According to r2SCAN+rVV10, the etch step *PtF2 + *F → PtF3(g) (the Pt is an adatom, and takes F from the terrace) on Pt(111) with a terrace F density of 3.7 per nm² (simulation cell with a 1.07 nm² cross-section parallel to the surface) (remark: its electronic state is in doubt) has a Bader charge of the reacting Pt atom at the transition state of 0.91 e and a Bader charge of the reacting F atom at the transition state of -0.60 e.